[r2SCAN+rVV10] α-cristobalite SiO₂(101) surface with 4.9 single silanol groups per nm², band of the O-H stretch of hydrogen-bonded OH bonded to Si (the 3rd highest in wavenumber of 4 such; one mode per cell) at the reacting site before the step Si-O-H* + HfCl4 → Si-O-HfCl3* + HCl (earlier: SiCl4 binds at O-H and loses Cl as HCl, then H2O replaces the grafted group's Cl with OH, releasing HCl (three times)), in-plane cell area of 1.6 nm²: mean length of the bonds involved in the stretch = 0.978 Å, bond-parallel Cartesian force constant k_∥ between the two bonded atoms = 41.7 eV/Å², hydrogen-bonding distance r(H···O) = 1.86 Å